1. amorphous In-Ga-O with In:Ga = 1:2, O atom (neighbours Ga at 1.84 Å (which has 4 O), Ga at 1.88 Å (4 O), Ga at 2.00 Å (6 O)), sample 8, generated by quenching, no defect introduced, smeared by 1 eV, energy axis anchored to the peak position measured for ZnO: r2SCAN with a full core hole (remark: such values missed their lab check; a learned potential made the glass) photon energy at which the O K-edge absorption cross section first reaches 0.25 Mb 532.93 eV, O K-edge XAS centroid (528–548 eV) 538.69 eV, 1st peak energy in O K-XANES (of 2 peaks) 535.3 eV, photon energy of O K-edge absorption peak 2 of 2 539.8 eV
2. monoclinic HfO2 (P21/c), Al on Hf's site next to W on Hf's site, in its lowest form at each charge: r²SCAN (remark: its two charges lie on unlike sites or axes; not checked against measurements) (0/-) level relative to the valence band maximum 3.18 eV, pressure derivative of the (0/-1) level position above the valence-band maximum 17 meV/GPa, linear pressure coefficient of E_CBM − ε(0/-1) -11 meV/GPa
3. clean Ru(0001), gain peak (mostly the rock of CH3 bonded to C) in the infrared difference spectrum (after less before, reacting groups only, field normal to the surface, 20 cm-1 line width) of the step SiH3(NiPr2) → SiH3* + NiPr2*, simulation cell of 1.0 nm²: r2SCAN+rVV10 (remark: such values missed their lab check in r2SCAN+rVV10; the product may have lower forms) harmonic normal-mode frequency 1132 cm-1
4. amorphous In-Zn-O with In:Zn = 1:2, O atom (bonded to 2 In and 2 Zn; 3.26 Å from the defect) at an O vacancy holding one H (charge -1; as H on metal; the missing O was bonded to 2 In and 2 Zn; nearest metals In at 1.9 Å, Zn at 2.1 Å, Zn at 2.1 Å, In at 2.2 Å and Zn at 3.5 Å): r²SCAN (remark: not checked against measurements; a learned potential made the glass; it may ionize in a larger cell; metals trap two of the electrons, and in HSE06 such forms are almost never as stable as charge +1; without the cell's charged background, about 0.2 eV higher per unit of positive charge; with the core hole its sign may differ) O 1s binding energy shift in the initial-state approximation, relative to the O mean in the pristine film 0.19 eV, ΔEB(O 1s, initial state) with respect to the same site in the defect-free cell -0.16 eV
5. magnesium monoxide (MgO) (Fm-3m), Li-Li pair (Li_Mg–Li_Mg), charge 0, spin 1, about D2h symmetry, nucleus: Mg with 6 O at 2.07 to 2.12 Å, 2.12 Å from the atom with the most spin, mean of 4 alike: r2SCAN on HSE06 geometries (remark: HSE06, which gave the structure, may spread the hole too far) ²⁵Mg NQCC 1.72 MHz, net unpaired spin inside the atomic Voronoi polyhedron -0.006 electrons
6. gas-phase ligand-exchange reaction RuOF4 + AlH(CH3)2 → RuH(O)F3 + Al(CH3)2F: transition-state theory with Eckart tunneling on CCSD(T)//ωB97X-D3(BJ) (remark: not checked against measurements; a far lower saddle may exist; overstated, as the saddle lies below the reactants; its basis overbinds saddles with such heavy atoms, so the barrier is probably too low) base-10 logarithm of the limiting high-pressure rate constant k∞ in cm³ molecule⁻¹ s⁻¹ at 100 °C -9.8, base-10 logarithm of the limiting high-pressure rate constant k∞ in cm³ molecule⁻¹ s⁻¹ at 200 °C -10.7, base-10 logarithm of the limiting high-pressure rate constant k∞ in cm³ molecule⁻¹ s⁻¹ at 300 °C -11.3, base-10 logarithm of the limiting high-pressure rate constant k∞ in cm³ molecule⁻¹ s⁻¹ at 400 °C -11.7
7. wurtzite GaN (P63mc), Mg on Ga's site next to Mn on Ga's site, charge 0, spin 3/2, about Cs symmetry, nucleus: Ga with 4 N at 1.90 to 2.01 Å, 3.23 Å from the atom with the most spin, mean of 2 alike: HSE06 nuclear quadrupole coupling constant (NQCC) of gallium-69 18.8 MHz, EFG asymmetry (Vxx − Vyy)/Vzz 0.74, net unpaired spin inside the atomic Voronoi polyhedron 0.010 electrons, site-projected net spin of s character (PAW sphere) 0.004 electrons, PAW-sphere p spin population of the atom 0.007 electrons
8. bilayer of GaSe-type GaInS2 (S-In-Ga-S from the bottom) on ZrS2 in AbC AccA stacking, stacking listed bottom to top, anions in uppercase, layers strained to a common in-plane lattice constant: optB86b-vdW (remark: not checked against measurements) absolute VBM position (referenced to the vacuum above) -6.184 eV, E_CBM − E_vac (top side) -5.040 eV
9. zinc-blende indium monophosphide, P-P pair (P_In–P_In), charge +1, spin 1/2, about C1 symmetry, nucleus: In with 4 P at 2.54 to 2.61 Å, 6.35 Å from the atom with the most spin: DD-PBE0 on HSE06 geometries (remark: this charge is never the stable one; the isotropic part lacks core polarization) A_iso(¹¹⁵In) 111 MHz, ¹¹⁵In dipolar hyperfine coupling T (A∥ = A_iso + 2T) 5.48 MHz
10. α-cristobalite SiO2(101) slab bearing 4.9 single silanols (≡Si-OH) per square nanometer of surface, band of the C-C stretch of CH2 bonded to two C (mixed with the skeletal bend at CH2 bonded to two C; C-C stretch of CH2 bonded to C and N; one mode per cell) at the reacting site after the step O-H* + SiMe3(NC4H8) → O-SiMe2(NC4H8)* + CH4, simulation cell of 1.6 nm²: rev-vdW-DF2 (remark: such values missed their lab check in r2SCAN+rVV10; the product may have lower forms) harmonic normal-mode frequency 886 cm-1
11. tungsten monocarbide (WC) (P-6m2), interstitial P, another low-energy configuration, P with 3 neighboring C, 1.68 Å from the closest C site of the perfect crystal: r²SCAN (remark: rough, from a coarse k-mesh) V_rel 11.7 Å³
12. cobalt monoaluminide (CoAl) (Pm-3m), unsupported Ø 2.11 nm nanowire with [100] axial orientation, made, 88-atom Al44Co44 repeat unit: PBEsol (remark: this method missed its lab check on elements' work functions) work function Φ 4.48 eV